Computed values

Q: What does DFT (PBEsol) give for rock-salt ScN (Fm-3m)?
A: The density of states within about 0.4 eV of the Fermi energy is 0.040 states/eV per atom.

Q: What does DFT (r2SCAN) give for Li substituting for Cu (site 1 of 4) in Mg3Cu8In (Cm) (1 in 24)?
A: The density of states within about 0.4 eV of the Fermi energy is 0.381 states/eV per atom.